[r2SCAN] tetragonal intermetallic Hf6MoPd in I4/mmm: Pd NQCC (absolute value) = 67.2 MHz, highest NQR transition frequency for Pd = 20.2 MHz